- amorphous InGaZnO4 quenched at 270 K/ps, In atom (bonded to 5 O at 2.00 to 2.35 Å), pristine structure from quench run 3: LAK on r²SCAN geometries (remark: such values missed their lab check, which had only other elements; a learned potential made the glass; the sign means little, as η is near 1) ¹¹⁵In NQCC (C_Q) 290 MHz